Computed values

Ca4In2N (I41/amd), (001) surface, ending in Ca2N over Ca | r2SCAN | work function 2.5 eV
zincblende boron nitride, antimony diffusing interstitially, 1- charge state | RPA+ on r2SCAN's orbitals (remark: this method missed its lab check) | E<sub>m</sub> (3D) 5.61 eV
Ca<sub>9</sub>CdO<sub>10</sub> (#12), native calcium interstitial (Ca<sub>i</sub>) | DD-RSH-CAM (remark: further charges may be stable) | (+2/0) CTL above the VBM 5.24 eV | (+2/0) CTL below the CBM 1.26 eV
delafossite silver indium oxide, neutral silver vacancy (V<sub>Ag</sub>), Ag-rich | r2SCAN | formation energy E<sub>f</sub> 1.7 eV
TiAl3-type VPd<sub>3</sub>(001) slab, top layer a half layer of Pd, then VPd | r2SCAN | surface energy γ 2.0 J m-2
La<sub>2</sub>Si<sub>3</sub>O<sub>9</sub>(0001) slab (#176), top layer La, then 3 O, from the bulk band edges | r2SCAN | ionization energy 2.9 eV
LiBeAs (P4/nmm), (001) surface, ending in Li over As | r2SCAN | change in distance of the outermost Li atoms from the slab midplane on relaxation -0.17 Å
MnH₂CPO₆ (C2/m, No. 12), C and O on each other's sites, charge: 0 | r2SCAN+U (remark: ends as another defect, in which an exchanged atom lies far from the site that it was given) | formation energy of a pair of neighbouring anti-site defects 4.90 eV
MgAl<sub>2</sub>TiO<sub>6</sub> (#146), cobalt incorporated on the magnesium sublattice (Co<sub>Mg</sub>), optimal growth conditions for forming the defect | r2SCAN with HSE06 band edges | ΔH<sub>f</sub> (E<sub>F</sub> = E<sub>VBM</sub> + E<sub>g</sub>/2) 0.18 eV
tetragonal scheelite bismuth vanadate(001) slab, top layer 2 O, then BiV | r2SCAN | change in distance of the outermost O atoms from the slab midplane on relaxation -0.10 Å
Ba<sub>3</sub>Sn<sub>5</sub>(001) slab (#63), top layer a half layer of Sn, then BaSn<sub>3</sub> | r2SCAN | work function 3.7 eV
diamond cubic silicon (#227), interstitial carbon atom adjacent to an interstitial oxygen atom (C<sub>i</sub>–O<sub>i</sub>) | r2SCAN | binding energy of the complex for C<sub>i</sub>[+1] + O<sub>i</sub>[0] ⇌ (C<sub>i</sub>-O<sub>i</sub>)[+1] (positive if bound) 1.56 eV | binding energy of the complex for C<sub>i</sub>[0] + O<sub>i</sub>[0] ⇌ (C<sub>i</sub>-O<sub>i</sub>)[0] (positive if bound) 1.51 eV
SnSb<sub>2</sub>Te<sub>4</sub>(0001) slab (#166), top layer Te, then Sb, from the bulk band edges | r2SCAN+rVV10 | ionization energy 4.6 eV
ZnGaAsS (#160), oxygen incorporated on the arsenic sublattice (O<sub>As</sub>) | r2SCAN with HSE06 band edges | zero-phonon line for hole capture in charge state -1 1.02 eV | relaxation energy for hole capture in charge state -1 0.76 eV | ⟨ħω⟩ (h⁺ capture, initial q = -1) 22 meV | lower bound on the electron–phonon coupling strength (Huang–Rhys S) for hole capture at defect charge -1 34.9 | classical nonradiative hole-trapping barrier (defect charge -1 before capture) 0.02 eV
HfSnO4 (Cmmm), (010) surface, ending in O over HfSnO2, from the bulk band edges | HSE06 | ionization energy 9.1 eV
manganese(II) iodide (#164) | r2SCAN+U+rVV10 | E<sub>exf</sub> per unit area 13.0 meV/Å^2 | E<sub>exf</sub> 64 meV atom⁻¹ | ionization potential of the 2D sheet 6.16 eV
orthorhombic copper niobate(100) slab, top layer a half layer of Cu, then O, from the bulk band edges | HSE06 | electron affinity χ 4.3 eV
spinel zinc gallate (#227), zinc vacancy diffusion, ion charge: 2, path: the easiest | r2SCAN on a learned potential's paths | migration barrier E<sub>m</sub> 0.67 eV
wurtzite magnesium telluride, scandium incorporated on the magnesium sublattice (Sc<sub>Mg</sub>) | r2SCAN+rVV10 with HSE06 band edges | emission linewidth at room temperature for hole capture by the 0 charge state 0.30 eV
AgMnSnS₄ (Imma), (001) surface, top layer 2 S, then 2 Sn, from the bulk band edges | r2SCAN | electron affinity χ 5.7 eV
MoSi2-type Ti<sub>2</sub>Zn(103) slab, top layer Ti<sub>2</sub>Zn, then Ti<sub>2</sub>Zn | r2SCAN | mean in-plane tensile surface stress 1.7 N/m
ScHfN<sub>2</sub>(0001) slab (#166), top layer a half layer of Sc, then N | r2SCAN | surface energy γ 2.8 J m-2
beta-barium orthotitanate(001) slab, top layer Ba, then O | r2SCAN | surface energy γ 0.7 J m-2
Lu<sub>0.875</sub>Bi<sub>0.125</sub>VO<sub>4</sub> (#141), randomly substituted solid solution | HSE06 | theoretical E<sub>gap</sub> 4.2 eV